First-principles data

KCoS₂ in I-4m2, #119; r2SCAN+rVV10; formation energy: -0.77 eV/atom
ThMgAl in Imma, #74; r²SCAN; net magnetic moment: 0.00 μB/atom
Ba₄PbBi₃O₁₂ in P4/m, #83; r²SCAN; density: 8.00 g/cm³; cohesive energy: 4.57 eV/atom; states at Fermi level: 0.133 per eV per atom
Cs2Be3S4 in Ibam; HSE06; computed least direct gap: 4.01 eV; density: 3.58 g/cm³
AsP in Cmc21; r2SCAN+rVV10; density: 4.07 g/cm³; energy above competing phases: 43 meV/atom; cohesive energy: 3.26 eV/atom
Pb₂PdCl₆ in P2₁/c, #14; HSE06+D3; volume: 24.9 Å³/atom
U₂TaC₃ in P6₃/mmc, #194; r²SCAN; largest atomic moment: 1.18 μB; magnetisation: 0.00 T; size of the spin polarisation at Fermi level: 0.0 %; lead of parallel spins over the best other order: -13 meV per magnetic atom
Na₂Li₂Ag₂S₃ in Cmcm, #63; GGA-PBE; density: 3.29 g/cm³; energy above competing phases: 7 meV/atom; cohesive energy: 3.04 eV/atom
antiperovskite Mn₃NiN; HSE06; computed band gap: 0.00 eV
Gd₃Mg in I4/mmm, #139; GGA-PBE; density: 6.75 g/cm³; energy above competing phases: 47 meV/atom; cohesive energy: 3.14 eV/atom; states at Fermi level: 1.32 per eV per atom
rock-salt SnTe in Fm-3m; r2SCAN+rVV10; bulk modulus: 47 GPa; vs observed: bulk modulus 42 GPa (rock-salt)
Na₂ZnAc₂S₅ in P6₃mc, #186; r2SCAN+rVV10; formation energy: -1.79 eV/atom